At the r²SCAN level, BaTa4O6 [P4/mmm] shows a unit-cell parameter a of 4.187 Å, a length of lattice vector c of 8.191 Å, a ρ_calc of 11.07 g/cm3, a mean distance to the closest neighbouring atom of 2.165 Å and a mean interatomic distance between tantalum and its 4 nearest neighbouring atoms of 2.103 Å.

According to r²SCAN, a (010) thin film of La3Au2As4 (about 8 Å thick (on the ordered crystal's own axes)) has a N(E) within ~0.2 eV of E_F of 0.276 states/eV per atom.

At the r²SCAN+rVV10 level, a CaNi2Cu4(101) slab [I4/mmm] (11.3 Å film) shows a surface energy of 2.0 J/m^2.

According to PBEsol, a Mg4ZrZn5(110) slab [P4/mmm] (9.1 Å film) has a work function φ of 3.8 eV.

At the r²SCAN+SOC level, Zr substituting for Ta (Zr_Ta) in Ta3W5 [Im-3m] (1 in 12) shows a N(E) within ~0.4 eV of E_F of 0.612 states/eV per atom.

At the r²SCAN+SOC level, a LaPt(110) slab [Fm-3m] (12.6 Å film) shows a surface energy of 1.1 J/m^2.

According to TM, U3O8 [P-31m] has a maximum site-projected spin moment of 1.095 μB.

According to PBEsol, Mn3FeCo4 [Pmm2] has a bulk elastic modulus of 256 GPa.

At the r²SCAN level, a Ti3Au5(110) slab [P4/mmm] (12.0 Å film) shows a N(E) within ~0.2 eV of E_F of 0.607 states/eV per atom, an electron spin polarization in an energy window around E_F of 6.94 % and a maximum site-projected spin moment of 1.204 μB.

According to HSE12s, an Ag2BiSbSe4(110) slab [Imma] (11.4 Å film) has an IP of 5.0 eV.

According to TPSS, Sn substituting for Zr (Sn_Zr) (site 1 of 2) in Zr2NbMo3N6 [P312] (1 in 6) (remark: doubtful: it includes the strain energy of another functional's geometry) has an energy of substitution of 5.8 eV.

According to r²SCAN, a neutral Hf-on-Sb antisite (Hf_Sb) (next to 3 Hf and 3 Zr) in HfZr3Sb2As2 [P3m1] (32-atom cell) has a N(E) within ~0.4 eV of E_F of 0.495 states/eV per atom.

According to evGW@r²SCAN, CsCaMnCl6 [C2] has a calculated gap between the highest occupied and lowest unoccupied levels of 4.468 eV.

According to SCAN, Pt2Pd8MgInGe2 [I4/mmm] (remark: doubtful: it includes the strain energy of another functional's geometry) has an energy relative to the composition-weighted average of PtPd4InGe and PtPd4MgGe in their P4/mmm forms of -1.736 meV/atom.

At the r²SCAN level, Rb4BeP2 [R-3m] shows a calculated E_g of 1.3 eV.

According to PBEsol, a BaTeO4(001) slab [P2_1/c] (6.8 Å film) has an EA of 3.0 eV.